First-principles data

According to r2SCAN+rVV10, a shorted MIM capacitor with a wurtzite Al0.67Sc0.33N(0001) dielectric and Mo(110) electrodes (8 cation planes thick, ordered alloy with zigzag chains of the rarer cation, at -1% biaxial strain, bcc Mo strained to fit the film, abrupt single-domain model) (remark: not checked against measurements; the electrode is strained by up to 5.3%) has a zero-field Pz of the mid-film structure (layered hexagonal reference) of 111.5 μC/cm2, an electric displacement D at the film center of 111.2 μC/cm2 and a relative change in out-of-plane lattice spacing from bulk to film center at the same in-plane lattice of -0.2 %.